Task: estimate the SOGGA result for K4CuAgSb2 (#12).
Answer: polycrystalline longitudinal sound velocity 2.970 km/s, transverse wave speed cT in a polycrystalline solid 1.609 km/s and Debye temperature from elastic constants 168.4 K

Task: estimate the PBEsol result for AgAlTeSe (#24).
Answer: polycrystalline longitudinal sound velocity 3.812 km/s, transverse wave speed cT in a polycrystalline solid 1.773 km/s and Debye temperature from elastic constants 198.6 K

Q: What does MACE-MPA-0 (machine-learned potential) give for LaYAgZn (#216)?
A: The polycrystalline longitudinal sound velocity is 3.486 km/s, the transverse wave speed cT in a polycrystalline solid is 1.778 km/s and the Debye temperature from elastic constants is 201.0 K.

Q: What does r2SCAN give for Y2Co2Ga (C2/c)?
A: The polycrystalline longitudinal sound velocity is 4.614 km/s, the transverse wave speed cT in a polycrystalline solid is 2.403 km/s and the Debye temperature from elastic constants is 303.5 K.

Q: What does MACE-MPA-0 (machine-learned potential) give for Sr2P (#227)?
A: The polycrystalline longitudinal sound velocity is 3.652 km/s, the transverse wave speed cT in a polycrystalline solid is 2.058 km/s and the Debye temperature from elastic constants is 197.2 K.

Q: What does GFN1-xTB (tight binding) give for Al5GaNP3As2 (#6)?
A: The polycrystalline longitudinal sound velocity is 5.962 km/s, the transverse wave speed cT in a polycrystalline solid is 3.222 km/s and the Debye temperature from elastic constants is 394.3 K.

Task: estimate the PBEsol result for Mg3HgTe3Se (R3m).
Answer: polycrystalline longitudinal sound velocity 3.384 km/s, transverse wave speed cT in a polycrystalline solid 1.623 km/s and Debye temperature from elastic constants 171.6 K

Q: What does PBEsol give for Be2HgZnSeTe3 (Pmm2)?
A: The polycrystalline longitudinal sound velocity is 3.845 km/s, the transverse wave speed cT in a polycrystalline solid is 2.090 km/s and the Debye temperature from elastic constants is 237.5 K.

Task: estimate the PBEsol result for Ba4Sr2N3H3 (C2/m).
Answer: polycrystalline longitudinal sound velocity 3.600 km/s, transverse wave speed cT in a polycrystalline solid 2.082 km/s and Debye temperature from elastic constants 250.1 K

Q: What does r2SCAN give for MnPd5 (#12) (remark: not the ground state)?
A: The polycrystalline longitudinal sound velocity is 4.748 km/s, the transverse wave speed cT in a polycrystalline solid is 2.295 km/s and the Debye temperature from elastic constants is 311.9 K.

Task: estimate the r2SCAN result for Nb6Zr2VCr3 (#65).
Answer: polycrystalline longitudinal sound velocity 4.903 km/s, transverse wave speed cT in a polycrystalline solid 1.674 km/s and Debye temperature from elastic constants 221.5 K

Q: What does SevenNet-l3i5 (machine-learned potential) give for InNiSb (#216)?
A: The polycrystalline longitudinal sound velocity is 3.592 km/s, the transverse wave speed cT in a polycrystalline solid is 1.461 km/s and the Debye temperature from elastic constants is 179.4 K.

Task: estimate the PET-OMat-S (machine-learned potential) result for YAgCuIn (F-43m).
Answer: polycrystalline longitudinal sound velocity 3.797 km/s, transverse wave speed cT in a polycrystalline solid 1.852 km/s and Debye temperature from elastic constants 228.6 K

Q: What does PBEsol give for Zr2Hf4SeS (Amm2)?
A: The polycrystalline longitudinal sound velocity is 4.420 km/s, the transverse wave speed cT in a polycrystalline solid is 2.361 km/s and the Debye temperature from elastic constants is 294.0 K.

Q: What does PBEsol give for HfVO4 (#14)?
A: The polycrystalline longitudinal sound velocity is 6.006 km/s, the transverse wave speed cT in a polycrystalline solid is 2.531 km/s and the Debye temperature from elastic constants is 392.3 K.

Task: estimate the PBEsol result for Ti2NbPt3 (#74).
Answer: polycrystalline longitudinal sound velocity 5.095 km/s, transverse wave speed cT in a polycrystalline solid 2.688 km/s and Debye temperature from elastic constants 360.6 K

Task: estimate the PET-OMat-S (machine-learned potential) result for CrMnRuAs (#216).
Answer: polycrystalline longitudinal sound velocity 4.941 km/s, transverse wave speed cT in a polycrystalline solid 2.779 km/s and Debye temperature from elastic constants 392.1 K

Q: What does PET-MAD-S 1.6 (machine-learned potential) give for Ba2MgMoO6 (Fm-3m)?
A: The polycrystalline longitudinal sound velocity is 6.209 km/s, the transverse wave speed cT in a polycrystalline solid is 3.640 km/s and the Debye temperature from elastic constants is 507.7 K.

Q: What does PBEsol give for AlGaTeSe4 (#82)?
A: The polycrystalline longitudinal sound velocity is 3.210 km/s, the transverse wave speed cT in a polycrystalline solid is 2.062 km/s and the Debye temperature from elastic constants is 230.2 K.

Q: What does PBEsol give for ScMnPt2 (#139)?
A: The polycrystalline longitudinal sound velocity is 4.554 km/s, the transverse wave speed cT in a polycrystalline solid is 2.393 km/s and the Debye temperature from elastic constants is 319.2 K.

Task: estimate the SevenNet-l3i5 (machine-learned potential) result for rock-salt ZnO (Fm-3m).
Answer: polycrystalline longitudinal sound velocity 6.165 km/s, transverse wave speed cT in a polycrystalline solid 3.011 km/s and Debye temperature from elastic constants 464.2 K
In experiments on ZnO (P63mc), the longitudinal speed of sound is 6.4 km/s (300 K) and the transverse speed of sound is 2.945 km/s (300 K). In experiments on ZnO (wurtzite, P63mc), the Debye temperature is 416 K (calorimetric, low-temperature limit).

Task: estimate the SevenNet-l3i5+D3(BJ) (machine-learned potential) result for Ca6Sn2O (#225).
Answer: polycrystalline longitudinal sound velocity 4.660 km/s, transverse wave speed cT in a polycrystalline solid 2.716 km/s and Debye temperature from elastic constants 304.5 K

Task: estimate the r2SCAN result for RhCo3 (Pm-3m) (remark: doubtful).
Answer: polycrystalline longitudinal sound velocity 5.945 km/s, transverse wave speed cT in a polycrystalline solid 3.197 km/s and Debye temperature from elastic constants 465.6 K

Task: estimate the r2SCAN result for In3Al3GaP2As5 (#8).
Answer: polycrystalline longitudinal sound velocity 5.194 km/s, transverse wave speed cT in a polycrystalline solid 2.942 km/s and Debye temperature from elastic constants 336.1 K